Calculated properties

* Th2OsPt3Si4 [P-4m2]: r2SCAN meta-GGA electrons per atom (filled shells, Pt 5d) 8.8, band centre from the Fermi level (filled shells, Pt 5d) -4.81 eV, electrons per atom (filled shells, Si 3p) 2.8, band centre from the Fermi level (filled shells, Si 3p) -4.22 eV
* HfRhPdGa [F-43m, cubic]: r2SCAN meta-GGA electrons per atom (filled shells, Ga 4s) 1.1, band centre from the Fermi level (filled shells, Ga 4s) -7.40 eV, electrons per atom (filled shells, Ga 4p) 2.4, band centre from the Fermi level (filled shells, Ga 4p) -3.62 eV
* SrAgGa4 [Cmcm, orthorhombic]: r2SCAN meta-GGA electrons per atom (filled shells, Ag 4d) 9.7, band centre from the Fermi level (filled shells, Ag 4d) -5.68 eV, electrons per atom (filled shells, Ga 4s) 1.3, band centre from the Fermi level (filled shells, Ga 4s) -5.88 eV, electrons per atom (filled shells, Ga 4p) 2.2, band centre from the Fermi level (filled shells, Ga 4p) -3.09 eV
* LiBC [P63/mmc, hexagonal]: r2SCAN meta-GGA electrons per atom (filled shells, B 2p) 2.4, electrons per atom (filled shells, C 2p) 3.6, band centre from the valence band top (filled shells, C 2p) -3.96 eV
* TbZn2 [Imma, orthorhombic]: r2SCAN meta-GGA electrons per atom (filled shells, Tb 5d) 2.7, band centre from the Fermi level (filled shells, Tb 5d) -1.89 eV, electrons per atom (filled shells, Zn 3d) 9.9, band centre from the Fermi level (filled shells, Zn 3d) -7.22 eV
* C15H14BrN3O4 [P21, monoclinic]: r²SCAN+rVV10 electrons per atom (filled shells, N 2p) 2.7, band centre from the valence band top (filled shells, N 2p) -6.75 eV, electrons per atom (filled shells, Br 4p) 5.7, band centre from the valence band top (filled shells, Br 4p) -0.14 eV
* BaYIn2 [P4/mmm, tetragonal]: r2SCAN meta-GGA electrons per atom (filled shells, Ba 5p) 5.9, band centre from the Fermi level (filled shells, Ba 5p) -14.26 eV, electrons per atom (filled shells, Y 4d) 2.0, band centre from the Fermi level (filled shells, Y 4d) -1.99 eV, electrons per atom (filled shells, In 5s) 1.4, band centre from the Fermi level (filled shells, In 5s) -5.37 eV
* Cs3YAc2O6 [C2/m, monoclinic]: r2SCAN meta-GGA electrons per atom (filled shells, Cs 5p) 5.9, band centre from the valence band top (filled shells, Cs 5p) -8.09 eV, electrons per atom (filled shells, Y 4d) 1.2, band centre from the valence band top (filled shells, Y 4d) -1.42 eV, electrons per atom (filled shells, Ac 6d) 1.2, band centre from the valence band top (filled shells, Ac 6d) -1.54 eV
* Zr2PtAu3 [P4mm, tetragonal]: r2SCAN meta-GGA electrons per atom (filled shells, Zr 4d) 3.1, band centre from the Fermi level (filled shells, Zr 4d) -3.12 eV, electrons per atom (filled shells, Pt 5d) 9.0, band centre from the Fermi level (filled shells, Pt 5d) -3.49 eV, electrons per atom (filled shells, Au 5d) 9.5, band centre from the Fermi level (filled shells, Au 5d) -5.38 eV
* VNiZn [Pmmn]: r2SCAN meta-GGA electrons per atom (filled shells, V 3d) 4.0, band centre from the Fermi level (filled shells, V 3d) -2.14 eV, electrons per atom (filled shells, Ni 3d) 8.9, band centre from the Fermi level (filled shells, Ni 3d) -2.46 eV, electrons per atom (filled shells, Zn 3d) 10, band centre from the Fermi level (filled shells, Zn 3d) -7.82 eV
* CoRuAl2 [Fm-3m, cubic]: r2SCAN meta-GGA electrons per atom (filled shells, Co 3d) 8.0, band centre from the Fermi level (filled shells, Co 3d) -1.47 eV, electrons per atom (filled shells, Ru 4d) 7.7, band centre from the Fermi level (filled shells, Ru 4d) -2.40 eV, electrons per atom (filled shells, Al 3p) 2.1, band centre from the Fermi level (filled shells, Al 3p) -3.94 eV
* Tl5PaS5 [C2/m, monoclinic]: r²SCAN+rVV10 electrons per atom (filled shells, Tl 6s) 1.8, band centre from the valence band top (filled shells, Tl 6s) -4.27 eV, electrons per atom (filled shells, Tl 6p) 1.0, electrons per atom (filled shells, Pa 6d) 2.7, electrons per atom (filled shells, Pa 5f) 1.7, band centre from the valence band top (filled shells, Pa 5f) -1.22 eV
* TlV3S5 [C2/m]: r2SCAN meta-GGA electrons per atom (filled shells, Tl 6s) 1.8, band centre from the Fermi level (filled shells, Tl 6s) -5.38 eV, electrons per atom (filled shells, Tl 6p) 0.9, electrons per atom (filled shells, V 3d) 3.7, band centre from the Fermi level (filled shells, V 3d) -2.39 eV, electrons per atom (filled shells, S 3p) 4.7
* YPt2Al3 [P6/mmm, hexagonal]: r2SCAN meta-GGA electrons per atom (filled shells, Y 4d) 2.0, band centre from the Fermi level (filled shells, Y 4d) -2.84 eV, electrons per atom (filled shells, Pt 5d) 9.0, band centre from the Fermi level (filled shells, Pt 5d) -4.28 eV, electrons per atom (filled shells, Al 3p) 2.3, band centre from the Fermi level (filled shells, Al 3p) -3.90 eV
* La4Ir2Ag5 [P2/m, monoclinic]: r2SCAN meta-GGA electrons per atom (filled shells, La 5d) 2.2, band centre from the Fermi level (filled shells, La 5d) -2.43 eV, electrons per atom (filled shells, La 4f) 0.2, band centre from the Fermi level (filled shells, La 4f) -2.20 eV, electrons per atom (filled shells, Ir 5d) 8.0, band centre from the Fermi level (filled shells, Ir 5d) -2.51 eV
* La4SiBiSe2 [P2/m, monoclinic]: r²SCAN+rVV10 electrons per atom (filled shells, La 5d) 2.0, band centre from the Fermi level (filled shells, La 5d) -2.61 eV, electrons per atom (filled shells, La 4f) 0.2, band centre from the Fermi level (filled shells, La 4f) -1.92 eV, electrons per atom (filled shells, Si 3p) 3.1, band centre from the Fermi level (filled shells, Si 3p) -1.27 eV